1. O-vacancy defect near the interface of an amorphous SiO2 film on amorphous InGaZnO4 (model #2), 1.8 Å into the amorphous SiO2 from interface 1, total charge 0, reaction: Si-Si + HF → Si-F + H-Si: RPBE (remark: one path at one site in one model; may include a change elsewhere in the stack; the reactants have a lower arrangement; not checked against measurements) forward reaction barrier 1.11 eV, reaction energy, ΔE -1.91 eV
2. V_O near the a-HfO2/a-In3GaZn2O8 interface, 0.0 Å into the amorphous HfO2 from interface 2, total charge +1, reaction: H in the O vacancy → the vacancy + H on a nearby anion: HISS (remark: one path at one site in one model; the reactants have a lower arrangement; not checked against measurements) forward reaction barrier 1.49 eV
3. threefold-coordinated Si with two C and one N neighbours and an unpaired dangling bond, near the nitrided SiO2/4H-SiC(11-20) interface, 0.6 Å into the 4H-SiC from interface 2, total charge 0, reaction: Si• + H2 → Si-H + H: LC-ωPBE (remark: one path at one site in one model; a doubtful saddle; no saddle lies above both ends; the same calculation in HSE06 missed its lab check) forward reaction barrier 0.40 eV
4. an O vacancy near the interface of amorphous La2O3 on amorphous SiO2, 0.5 Å into the amorphous La2O3 from interface 1, total charge +2, reaction: H in the O vacancy + H on a nearby anion → the vacancy + H2: HSE06 (remark: one path at one site in one model; more than one step, with one saddle converged; not checked against measurements) forward reaction barrier 3.65 eV
5. an N dangling bond (backed by three Ga) near the interface of Al2O3 on GaN(0001), 1.0 Å into the GaN from interface 2, the N face, (000-1), of GaN against Al2O3, total charge +1, reaction: among the atoms of N-H + H on an anion, a step that breaks N-H, O-H, Al-O, Al-O and Al-O and forms N-H, O-Al and O-H: r2SCAN (remark: one path at one site in one model; a more direct path may be much lower; more than one step, with one saddle converged; the reactants have a lower arrangement; not checked against measurements) forward reaction barrier 0.79 eV
6. V_O near the a-HfO2/a-InGaZnO4 interface, 1.5 Å into the amorphous HfO2 from interface 2, total charge +1, reaction: H in the O vacancy → the vacancy + H on a nearby anion: HISS (remark: one path at one site in one model; not checked against measurements) forward reaction barrier 1.27 eV, backward barrier 1.00 eV, reaction energy, ΔE 0.27 eV
7. O vacancy near the interface between monoclinic HfO2(001) and amorphous SiO2, HfO2 on top, 2.2 Å into the amorphous SiO2 from interface 1, total charge 0, reaction: among the atoms of Si-Si + a free H atom, a step that breaks Si-Si and Si-O and forms Si-H: r²SCAN+rVV10 (remark: one path at one site in one model; a more direct path may be much lower; the start is hardly a minimum; not checked against measurements) forward reaction barrier 0.03 eV
8. O vacancy near the interface of HfO2/SiO2 on Si(001), 0.3 Å into the Si from interface 1, the upper (001) face of Si against SiO2, total charge 0, reaction: Si-Si + H2 → Si-H + H-Si: HSE06 (remark: one path at one site in one model; not checked against measurements) forward reaction barrier 2.39 eV, backward barrier 1.56 eV, reaction energy, ΔE 0.83 eV
9. regular In-O bond near the a-HfO2/a-InGaZn4O7 interface, 0.7 Å into the amorphous InGaZn4O7 from interface 2, total charge 0, reaction: In-O + H2 → In-H + H-O: r2SCAN (remark: one path at one site in one model; not checked against measurements) forward reaction barrier 1.45 eV, backward barrier 1.31 eV, reaction energy, ΔE 0.14 eV
10. a regular Si-Si bond near the interface of SiO2 on relaxed Si0.25Ge0.75(001), 0.7 Å into the Si0.25Ge0.75 from interface 2, total charge +1, reaction: Si-H-Si → Si-Si + H on a nearby anion: HSE06 (remark: one path at one site in one model; not checked against measurements) forward reaction barrier 1.85 eV
11. •Ga≡N3 defect near the interface of Si3N4 on polar-face GaN, 0.6 Å into the GaN from interface 1, the Ga face, (0001), of GaN against Si3N4, total charge 0, reaction: Ga• + H2 → Ga-H + H: HSE06 (remark: one path at one site in one model; the released atom ends up bonded, not free; not checked against measurements) forward reaction barrier 0.65 eV, backward barrier 1.40 eV, reaction energy, ΔE -0.74 eV
12. Si DB with Si_2O backbonding near the SiO2/Si(001) interface, 1.2 Å into the Si from interface 1, total charge 0, reaction: Si-H + H2O → Si-OH + H2: HISS (remark: one path at one site in one model; not checked against measurements) forward reaction barrier 1.47 eV
13. an O vacancy near the interface of amorphous HfO2 on amorphous InGa3Zn2O8, 1.4 Å into the amorphous InGa3Zn2O8 from interface 1, total charge +2, reaction: H in the O vacancy + H on a nearby anion → the vacancy + H2: HSE06 (remark: one path at one site in one model; not checked against measurements) forward reaction barrier 0.77 eV, backward barrier 0.67 eV, reaction energy, ΔE 0.10 eV
14. a regular Si-O bond near the interface of Si4O5N2 on Si(001), 0.7 Å into the Si from interface 1, total charge 0, reaction: Si-O + H2 → Si-H + H-O: r²SCAN+rVV10 (remark: one path at one site in one model; not checked against measurements) forward reaction barrier 1.22 eV, backward barrier 1.22 eV, reaction energy, ΔE 0.00 eV
15. O vacancy near the interface of SiO2 on a Si0.75Ge0.25(001) layer strained to the Si lattice, 2.0 Å into the amorphous SiO2 from interface 1, total charge 0, reaction: Si-Si + H2 → Si-H + H-Si: RPBE (remark: one path at one site in one model; may include a change elsewhere in the stack; the reactants have a lower arrangement; not checked against measurements) forward reaction barrier 1.87 eV, reaction energy, ΔE -0.27 eV
16. an O vacancy near the interface of amorphous HfO2 on amorphous Al2O3, 1.9 Å into the amorphous HfO2 from interface 1, total charge +2, reaction: H in the O vacancy + H on a nearby anion → the vacancy + H2: HSE06 (remark: one path at one site in one model; the reactants have a lower arrangement; not checked against measurements) forward reaction barrier 0.73 eV, reaction energy, ΔE -1.78 eV
17. regular O atom near the interface of amorphous Al2O3 on β-Ga2O3(-201), 1.9 Å into the amorphous Al2O3 from interface 2, total charge +1, reaction: O-H → H on another O, sought towards the channel's middle: r2SCAN (remark: one path at one site in one model; not checked against measurements) forward reaction barrier 0.13 eV, backward barrier 0.08 eV, reaction energy, ΔE 0.05 eV
18. an O vacancy near the interface of amorphous Al2O3 on amorphous InGaZn4O7, 0.1 Å into the amorphous Al2O3 from interface 1, total charge +2, reaction: H in the O vacancy + H on a nearby anion → the vacancy + H2: r2SCAN (remark: one path at one site in one model; an end point may not be fully relaxed; more than one step, with one saddle converged; the path dips below its start; not checked against measurements) forward reaction barrier 0.38 eV
19. V_O near the a-Al2O3/a-In3GaZn2O8 interface, 2.6 Å into the amorphous In3GaZn2O8 from interface 1, total charge +2, reaction: among the atoms of H in the O vacancy + H on a nearby anion, a step that breaks In-H, Zn-H and O-H and forms In-H and O-H: r2SCAN (remark: one path at one site in one model; a more direct path may be much lower; not checked against measurements) forward reaction barrier 1.75 eV, backward barrier 1.74 eV
20. an O vacancy near the interface of GeO2 on Ge(001), 1.9 Å into the amorphous GeO2 from interface 1, total charge 0, reaction: Ge-Ge + H2 → Ge-H + H-Ge: HSE06 (remark: one path at one site in one model; may include a change elsewhere in the stack; not checked against measurements) forward reaction barrier 2.29 eV, backward barrier 1.86 eV, reaction energy, ΔE 0.43 eV
21. silicon dangling bond backed by one germanium, one oxygen and one silicon atom near the interface of HfO2/SiO2 on Si0.75Ge0.25(001) strained to the silicon lattice, 0.6 Å into the Si0.75Ge0.25 from interface 1, the upper (001) face of Si0.75Ge0.25 against SiO2, total charge +1, reaction: Si-H + H in a bond of the channel → bare Si + H2: r2SCAN (remark: one path at one site in one model; the same calculation in HSE06 missed its lab check) forward reaction barrier 0.83 eV, backward barrier 0.75 eV, reaction energy, ΔE 0.07 eV
22. near-interface regular oxygen atom, a-HfO2 on a-In2O3, 2.0 Å into the amorphous HfO2 from interface 1, total charge +1, reaction: O-H → H on another O, sought towards the channel's middle: r2SCAN (remark: one path at one site in one model; not checked against measurements) forward reaction barrier 0.35 eV, backward barrier 1.52 eV, reaction energy, ΔE -1.17 eV
23. regular Al-O bond near the a-Al2O3/a-InGaZnO4 interface, 0.8 Å into the amorphous Al2O3 from interface 2, total charge 0, reaction: Al-O + H2 → Al-H + H-O: HISS (remark: one path at one site in one model; not checked against measurements) forward reaction barrier 0.69 eV
24. a regular Si-N bond near the interface of Si2N2O on Si(001), 2.2 Å into the amorphous Si2N2O from interface 1, total charge 0, reaction: Si-N + HF → Si-F + H-N: RPBE (remark: one path at one site in one model; the bonds that change differ from those named; may include a change elsewhere in the stack; more than one step, with one saddle converged; not checked against measurements) forward reaction barrier 0.59 eV, backward barrier 2.12 eV
25. a Ga dangling bond (backed by three N) near the interface of SiO2 on the polar faces of Al0.25Ga0.75N, 0.6 Å into the Al0.25Ga0.75N from interface 1, the metal face, (0001), of Al0.25Ga0.75N against SiO2, total charge 0, reaction: Ga• + H2O → Ga-OH + H: HSE06 (remark: one path at one site in one model; the released atom ends up bonded, not free; an end point may not be fully relaxed; may include a change elsewhere in the stack; more than one step, with one saddle converged; the reactants have a lower arrangement; not checked against measurements) forward reaction barrier 1.83 eV